Simulation summary

Q: What does HISS give for beta-zirconium monosilicide (Cmcm, No. 63)?
A: The density of states N(E) averaged over approximately EF ± 0.2 eV is 0.212 states/eV per atom and the average band velocity magnitude at EF is 5.787 10⁵ m/s.

Q: What does HSE give for ReVS2Se2 (P-6m2, No. 187)?
A: The density of states N(E) averaged over approximately EF ± 0.2 eV is 0.283 states/eV per atom, the spin polarization around the Fermi energy is 99.54 % and the highest spin moment of any atom is 1.391 μB.

Q: What does rSCAN give for Cd2Sn2STe3 (Pmmm)?
A: The density of states N(E) averaged over approximately EF ± 0.2 eV is 0.182 states/eV per atom.

Task: estimate the TM result for Zr2WSi2 (P4/mbm) (+2.4% biaxial strain in the (001) plane, other dimensions held).
Answer: density of states N(E) averaged over approximately EF ± 0.2 eV 0.330 states/eV per atom, strain energy Es 26.53 meV/atom and mean in-plane stress σ∥ (positive = tensile) 10.04 GPa

Q: What does AM05 give for Y8ON (C2, No. 5) (+1.5% (010) biaxial strain)?
A: The density of states N(E) averaged over approximately EF ± 0.2 eV is 1.382 states/eV per atom.

Task: estimate the r2SCAN-L result for TiMoNi2Al4 (Pmm2, No. 25).
Answer: density of states N(E) averaged over approximately EF ± 0.2 eV 0.639 states/eV per atom

Q: What does HSE give for Mn8Ge (I4/mmm, No. 139) (+0.8% (001) biaxial strain)?
A: The density of states N(E) averaged over approximately EF ± 0.2 eV is 0.523 states/eV per atom, the strain energy Es is 1.572 meV/atom and the mean in-plane stress σ∥ (positive = tensile) is 2.598 GPa.

Task: estimate the M06-SX result for L10 VRh.
Answer: density of states N(E) averaged over approximately EF ± 0.2 eV 0.552 states/eV per atom and average band velocity magnitude at EF 9.008 10⁵ m/s

Q: What does HLE17 give for Pt2RhCo4Ni (P4/mmm, No. 123)?
A: The density of states N(E) averaged over approximately EF ± 0.2 eV is 0.857 states/eV per atom, the spin polarization around the Fermi energy is -70.33 % and the highest spin moment of any atom is 1.947 μB.

Q: What does SOGGA give for NiRhTe (F-43m, No. 216)?
A: The density of states N(E) averaged over approximately EF ± 0.2 eV is 1.025 states/eV per atom, the average band velocity magnitude at EF is 3.998 10⁵ m/s, the elastic stiffness coefficient c11 is 154.7 GPa, the elastic stiffness coefficient c12 is 159.7 GPa and the elastic stiffness coefficient c44 is -7.46 GPa.

Q: What does r²SCAN give for BaPd2Ga (R-3m, No. 166) (-1.5% (0001) biaxial strain)?
A: The density of states N(E) averaged over approximately EF ± 0.2 eV is 0.452 states/eV per atom, the average band velocity magnitude at EF is 5.289 10⁵ m/s, the strain energy Es is 4.695 meV/atom and the mean in-plane stress σ∥ (positive = tensile) is -1.963 GPa.

Q: What does SCAN give for NiAuAg4 (P4/mmm, No. 123)?
A: The density of states N(E) averaged over approximately EF ± 0.2 eV is 0.497 states/eV per atom.

Task: estimate the r2SCAN+D3(BJ) result for Bi2Te3 (bismuth telluride) (C2/m, No. 12) (at 1.5 gigapascals).
Answer: density of states N(E) averaged over approximately EF ± 0.2 eV 0.040 states/eV per atom

Q: What does GGA-PBEsol give for Sm4SbSe3 (I4/mmm, No. 139) (-3% (001) biaxial strain)?
A: The density of states N(E) averaged over approximately EF ± 0.2 eV is 4.653 states/eV per atom, the spin polarization around the Fermi energy is 98.33 %, the highest spin moment of any atom is 5.571 μB, the strain energy Es is 24.58 meV/atom and the mean in-plane stress σ∥ (positive = tensile) is -5.250 GPa.

Task: estimate the TM result for Hf3SbN (Pm-3m, No. 221).
Answer: density of states N(E) averaged over approximately EF ± 0.2 eV 1.328 states/eV per atom

Task: estimate the r2SCAN+SOC result for Ta2AlC (P63/mmc) (at 15 GPa).
Answer: density of states N(E) averaged over approximately EF ± 0.2 eV 0.289 states/eV per atom

Task: estimate the GGA-PBEsol result for La3RuSn (Fmmm, No. 69) (cell parameters taken from La3RuGa).
Answer: density of states N(E) averaged over approximately EF ± 0.2 eV 0.934 states/eV per atom

Task: estimate the MS0 result for RbAuF4 (rubidium tetrafluoroaurate) (P4/mmm, No. 123) (at 2.5 gigapascals).
Answer: density of states N(E) averaged over approximately EF ± 0.2 eV 0.143 states/eV per atom

Q: What does vdW-DF-C09 give for CuO2F (C2221) (-2% biaxial strain in the (001) plane)?
A: The density of states N(E) averaged over approximately EF ± 0.2 eV is 0.232 states/eV per atom, the strain energy Es is 3.609 meV/atom and the mean in-plane stress σ∥ (positive = tensile) is -2.942 GPa.

Task: estimate the r2SCAN+SOC result for LaLi5 (F-43m, No. 216).
Answer: density of states N(E) averaged over approximately EF ± 0.2 eV 0.566 states/eV per atom

Q: What does HSE give for CsCl-type MnPd (-2.4% (001) biaxial strain) (remark: not the ground state)?
A: The density of states N(E) averaged over approximately EF ± 0.2 eV is 0.276 states/eV per atom, the spin polarization around the Fermi energy is -4.00 %, the highest spin moment of any atom is 4.469 μB and the mean in-plane stress σ∥ (positive = tensile) is 0.421 GPa.
As measured, unstrained MnPd (P4/mmm) has an ordered moment of 4.4 μB (for Mn, neutron diffraction).

Task: estimate the LAK result for Hf2Fe2Zn (Immm, No. 71).
Answer: density of states N(E) averaged over approximately EF ± 0.2 eV 0.565 states/eV per atom

Q: What does BEEF-vdW give for In3Se4 (R-3m, No. 166) (at 2 gigapascals)?
A: The density of states N(E) averaged over approximately EF ± 0.2 eV is 0.178 states/eV per atom.

Q: What does LDA give for Hf2ZrTiN4 (C2/m, No. 12) (-1% uniaxial deformation along [100])?
A: The density of states N(E) averaged over approximately EF ± 0.2 eV is 0.367 states/eV per atom.

Q: What does LDA give for Ti2InN MAX phase?
A: The density of states N(E) averaged over approximately EF ± 0.2 eV is 0.559 states/eV per atom.

Q: What does GGA-PBEsol give for Ta2V3Rh (R-3m, No. 166)?
A: The density of states N(E) averaged over approximately EF ± 0.2 eV is 1.064 states/eV per atom, the isotropic shear modulus μ (Hill approximation) is 88.28 GPa, the Young's modulus (Voigt–Reuss–Hill average) is 235.2 GPa, the elastic stiffness coefficient c11 is 340.6 GPa, the elastic stiffness coefficient c12 is 170.4 GPa and the elastic stiffness coefficient c13 is 172.4 GPa.

Q: What does WC give for TaNi3 (P63/mmc, No. 194)?
A: The density of states N(E) averaged over approximately EF ± 0.2 eV is 0.511 states/eV per atom.

Task: estimate the MGGAC result for FeCoSi (P3m1, No. 156) (+2% (11-20) biaxial strain).
Answer: density of states N(E) averaged over approximately EF ± 0.2 eV 0.293 states/eV per atom, spin polarization around the Fermi energy 52.58 % and highest spin moment of any atom 2.936 μB

Task: estimate the BEEF-vdW result for Mg3Pt2In2 (R-3m, No. 166) (cell parameters taken from Mg3Ni2In2).
Answer: density of states N(E) averaged over approximately EF ± 0.2 eV 0.286 states/eV per atom

Q: What does r²SCAN give for TiIrGa (P63/mmc, No. 194)?
A: The density of states N(E) averaged over approximately EF ± 0.2 eV is 0.579 states/eV per atom, the isotropic shear modulus μ (Hill approximation) is 47.23 GPa, the Young's modulus (Voigt–Reuss–Hill average) is 131.3 GPa, the elastic stiffness coefficient c11 is 336.1 GPa, the elastic stiffness coefficient c12 is 194.3 GPa and the elastic stiffness coefficient c13 is 124.6 GPa.

Q: What does r²SCAN give for Hf4ZnGaN2 (P-6m2) (+1% uniaxial strain along [11-20])?
A: The density of states N(E) averaged over approximately EF ± 0.2 eV is 0.291 states/eV per atom, the strain energy Es is 1.180 meV/atom and the uniaxial stress σ (positive in tension) is 2.522 GPa.

Q: What does TASK give for CsVSb (P4/nmm, No. 129)?
A: The density of states N(E) averaged over approximately EF ± 0.2 eV is 0.743 states/eV per atom and the highest spin moment of any atom is 2.263 μB.